gas-phase reaction Cd(OEt)2 → Cd(OEt) + OEt | PBE0-D3(BJ) | Cd-O distance to the leaving ligand in the reactant: 1.965 Å | total Wiberg-Mayer bond order to the leaving ligand: 0.48 | relaxed force constant of the bond that breaks: 280 N/m | Bader charge on the leaving ligand in the reactant: -0.59 e | electronic dissociation energy to unrelaxed fragments: 283 kJ/mol
gas-phase reaction Cd(OiPr)2 → Cd(OiPr) + OiPr | PBE0-D3(BJ) | Cd-O distance to the leaving ligand in the reactant: 1.969 Å | total Wiberg-Mayer bond order to the leaving ligand: 0.48 | relaxed force constant of the bond that breaks: 274 N/m | Bader charge on the leaving ligand in the reactant: -0.58 e | electronic dissociation energy to unrelaxed fragments: 291 kJ/mol